Computed values

compound, symmetry, case, method, remark, result
InSbSe2 (10-10), "R-3m, No. 166", 12.0 Å thick layer, HSE, -, EA 4.13 eV
Al2WO6, P42/mnm, "Ta substituting for W, 1 in 4", HSE, "doubtful: a missing or small moment may come from starting with too little spin, or none", theoretical largest energy gap near the Fermi level 2.896 eV; theoretical gap between the highest occupied and lowest unoccupied levels 0.000 eV
beta-Y2Si2O7, C2/m, "Rh substituting for Si, 1 in 6", GGA-PBEsol, -, ΔE_sub 9.22 eV
YRhPO (101), "P4/nmm, No. 129", 10.5 Å thick layer, HSE, -, N(E) within ~0.2 eV of EF 0.070 states/eV per atom
Mo3Rh5, "Amm2, No. 38", -, vdW-DF2, -, N(E) within ~0.4 eV of EF 0.822 states/eV per atom
Cu2CdSnTe4, I-42m, "Se substituting for Cd, 1 in 4", optB88-vdW, doubtful: it includes the strain energy of another functional's geometry, ΔE_sub 1.92 eV
BaPtGa3, "I4mm, No. 107", -, GGA-PBEsol, -, N(E) within ~0.4 eV of EF 0.491 states/eV per atom
HfTiCu (001), "P4/nmm, No. 129", 10.6 Å thick layer, HSEsol, -, theoretical electronic band gap 0.00 eV
CoPdNi2, P3m1, -, MACE-MPA-0 (machine-learned potential), -, shear modulus (VRH average) 81.25 GPa; E_VRH 213.9 GPa; C11 325.4 GPa; C12 162.7 GPa; C13 112.4 GPa; C33 325.0 GPa
SrCuSeF (100), "P4/nmm, No. 129", 6.0 Å thick layer, SOGGA, -, ionization potential 3.23 eV
BaPt4Si4 (100), "I4/m, No. 87", 8.4 Å thick layer, HSE, doubtful: it includes the strain energy of another functional's geometry, surface energy σ 1.30 J/m²
CaCuO2, "P4/mmm, No. 123", "tantalum incorporated on the calcium sublattice, substituted fraction x = 1/8", r²SCAN+D3(BJ)+SOC, doubtful: it includes the strain energy of another functional's geometry, ΔE_sub 0.28 eV